TeSe2 in C2, no. 5 was studied in r2SCAN with independent particles and optB86b-vdW's gap, where absorption reaches 1 per μm, where its photon energy at α = 1 × 10⁴ cm⁻¹ equals 0.43 eV.
Within an independent-particle absorption spectrum (r2SCAN, shifted to HSE06's gap), silicon dichloride (SiCl2) in Pnma, no. 62 is found to have a photon energy at α = 1 × 10⁴ cm⁻¹ of 2.93 eV, a high-frequency dielectric constant ε_∞ in the independent-particle approximation of 3.37, a reciprocal dispersive power of 8.0 and a theoretical offset of the absorption edge above E_g of 0.00 eV.
Within r2SCAN+rVV10 with independent particles and HSE06's gap, where absorption reaches 1 per μm, Cs2TeSe2 in Imm2, no. 44 (gap: HSE06, wavelength: 589, thickness: 500) (remark: by direct transitions alone, 1.20 eV above the indirect gap) is found to have a photon energy at α = 1 × 10⁴ cm⁻¹ of 2.62 eV.
Within r2SCAN+rVV10 with independent particles and HSE06's gap, where absorption reaches 1 per μm, Cs2TeI4 in P4/mmm, no. 123 (gap: HSE06, wavelength: 589, thickness: 500) (remark: by direct transitions alone, 1.29 eV above the indirect gap) is found to have a photon energy at α = 1 × 10⁴ cm⁻¹ of 3.25 eV.
Within r2SCAN+rVV10 with independent particles and r2SCAN+rVV10's gap, where absorption reaches 1 per μm, cadmium phosphorus triselenide (Cd2P2Se6) in R-3, no. 148 (remark: by direct transitions alone, 0.66 eV above the indirect gap) is found to have a photon energy at α = 1 × 10⁴ cm⁻¹ of 2.30 eV.
Within r2SCAN with independent particles and r2SCAN's gap, where absorption reaches 1 per μm, Na5As2H in I41md is found to have a photon energy at α = 1 × 10⁴ cm⁻¹ of 1.07 eV.
Within r2SCAN+rVV10 with independent particles and r2SCAN+rVV10's gap, where absorption reaches 1 per μm, lithium metavanadate (LiVO3) in R3c, no. 161 (gap: own, wavelength: 589, thickness: 500) (remark: by direct transitions alone, 0.28 eV above the indirect gap) is found to have a photon energy at α = 1 × 10⁴ cm⁻¹ of 2.98 eV.
Rb3P4F3 in P2/m, no. 10 was studied in r2SCAN+rVV10 with independent particles and HSE06's gap, where absorption reaches 1 per μm (remark: by direct transitions alone, 0.26 eV above the indirect gap), where its photon energy at α = 1 × 10⁴ cm⁻¹ equals 2.00 eV.